Simulation summary

We ran GGA-PBEsol on the (110) surface plane of FePdRh (space group P4/nmm) (thickness t = 3.8 Å) and found that its vacuum work function is 4.93 eV.
We ran GGA-PBEsol on the (100) surface of LaAg4Al2 (space group I4/mmm) (7.0 Å film) and found that its vacuum work function is 4.00 eV.
We ran r²SCAN on the (100) surface of TaNi5 (space group Cmmm) (5.4 Å film) and found that its vacuum work function is 4.67 eV.
We ran r²SCAN on the (101) surface plane of Al₄CuRu (space group P4/mmm) (thickness t = 10.0 Å) and found that its vacuum work function is 4.33 eV.
When a (001) film of MnAl2Ge (about 8 Å thick (on the ordered crystal's own axes), with Ga for the outermost Al) is calculated with r²SCAN (remark: doubtful), the vacuum work function is 4.38 eV.
When the (110) surface of Hf2VPt (space group P4/mmm) (9.2 Å film) is calculated with vdW-DF2 (remark: doubtful), the vacuum work function is 4.42 eV.
When the (110) surface plane of As₄SSc₅ (space group I4/m) (thickness t = 12.0 Å) is calculated with GGA-PBEsol, the vacuum work function is 4.04 eV.
We ran r²SCAN on the (100) surface plane of MoTaW (space group Fmm2) (thickness t = 4.8 Å) and found that its vacuum work function is 3.96 eV.
We ran r²SCAN on the (101̄0) surface plane of FeGa₃Sc₃Sn₂ (space group P6̄2m) (thickness t = 18.0 Å) and found that its vacuum work function is 3.76 eV.
When the (112̄0) surface plane of GdPPt (space group P6̄m2) (thickness t = 6.2 Å) is calculated with r²SCAN, the vacuum work function is 3.94 eV.
We ran SG4 on the (010) surface plane of Al₂Ti (space group Pmmn) (thickness t = 3.7 Å) and found that its vacuum work function is 3.75 eV.
We ran r²SCAN on the (110) surface plane of Mg₂Ni₂Sc₃ (space group Cmmm) (thickness t = 10.8 Å) (remark: doubtful) and found that its vacuum work function is 3.64 eV.